DFT results

Within r2SCAN meta-GGA, Ir2Cd3H12 (space group P1, #1) is found to have a shear modulus of 15.1 GPa, a Young's modulus of 39.9 GPa, a Poisson ratio of 0.32, a density of 7.08 g/cm³, a hydrostatic bulk modulus of 30.8 GPa and a universal anisotropy index of 3.7.

Within r²SCAN+U, hexavanadium tridecaoxide (space group Fmmm, #69) is found to have a shear modulus of 67.1 GPa, a Young's modulus of 179 GPa, a Poisson ratio of 0.33, a density of 3.95 g/cm³, a hydrostatic bulk modulus of 173 GPa and a universal anisotropy index of 0.44. In the lab, V6O13 (C2/m) shows a density of 3.91 g/cm³.

cubic scandium dodecaboride was studied in r2SCAN meta-GGA, where its shear modulus equals 202 GPa, its Young's modulus equals 466 GPa, its Poisson ratio equals 0.15, its density equals 2.86 g/cm³, its hydrostatic bulk modulus equals 224 GPa and its universal anisotropy index equals 0.40. In the lab, ScB12 (Fm-3m) shows a density of 2.836 g/cm³ (cubic, X-ray density).

Within r2SCAN meta-GGA, Sr4Ga3 (space group P-3, #147) is found to have a shear modulus of 12.1 GPa, a Young's modulus of 31.3 GPa, a Poisson ratio of 0.29, a density of 3.90 g/cm³, a hydrostatic bulk modulus of 25.1 GPa and a universal anisotropy index of 0.73.

TiSnSe4 (space group P2/m) was studied in r²SCAN+rVV10, where its shear modulus equals 15.2 GPa, its Young's modulus equals 39.8 GPa, its Poisson ratio equals 0.30, its density equals 5.41 g/cm³, its hydrostatic bulk modulus equals 27.6 GPa and its universal anisotropy index equals 4.0.

Within r2SCAN meta-GGA, BaRuIrB2 (space group I-4m2, #119) is found to have a shear modulus of 46.5 GPa, a Young's modulus of 120 GPa, a Poisson ratio of 0.29, a density of 8.34 g/cm³, a hydrostatic bulk modulus of 95.1 GPa and a universal anisotropy index of 3.1.

Within r²SCAN+rVV10, ordered AlSb0.5P0.5 (space group P-4m2, #115) is found to have a shear modulus of 40.1 GPa, a Young's modulus of 101 GPa, a Poisson ratio of 0.26, a density of 3.50 g/cm³, a hydrostatic bulk modulus of 71.4 GPa and a universal anisotropy index of 0.46.

Within r²SCAN+rVV10, Bi6GeTe10 (space group R-3m, #166) is found to have a shear modulus of 19.9 GPa, a Young's modulus of 49.1 GPa, a Poisson ratio of 0.24, a density of 7.49 g/cm³, a hydrostatic bulk modulus of 29.1 GPa and a universal anisotropy index of 1.6. Experimentally, it has a density of 7.769 g/cm³ (trigonal, calculated from lattice parameters).

Within r2SCAN meta-GGA, V3MoS6 (space group P6322, #182) is found to have a shear modulus of 80.0 GPa, a Young's modulus of 186 GPa, a Poisson ratio of 0.16, a density of 4.52 g/cm³, a hydrostatic bulk modulus of 91.6 GPa and a universal anisotropy index of 0.04.

Sr7V4Te12O41 (space group P-1) was studied in r2SCAN meta-GGA, where its shear modulus equals 23.4 GPa, its Young's modulus equals 58.8 GPa, its Poisson ratio equals 0.26, its density equals 4.88 g/cm³, its hydrostatic bulk modulus equals 38.3 GPa and its universal anisotropy index equals 1.2.

ErRuGe (space group Pnma, #62) was studied in r2SCAN meta-GGA, where its shear modulus equals 52.7 GPa, its Young's modulus equals 140 GPa, its Poisson ratio equals 0.33, its density equals 10.4 g/cm³, its hydrostatic bulk modulus equals 138 GPa and its universal anisotropy index equals 0.34.

Ag2ZnSiTe4 (space group I-4) was studied in r²SCAN+rVV10, where its shear modulus equals 16.9 GPa, its Young's modulus equals 45.6 GPa, its Poisson ratio equals 0.35, its density equals 5.80 g/cm³, its hydrostatic bulk modulus equals 50.1 GPa and its universal anisotropy index equals 0.83.